Formula, Space group, System, Theory, Minimum surface energy among terminations of the (001) plane [J/m²], Electron work function ϕ of the (001) facet in its energetically favoured termination [eV]
6R-CaSi2, R-3m, face: (0 0 1), r2SCAN meta-GGA, 1.08, 4.64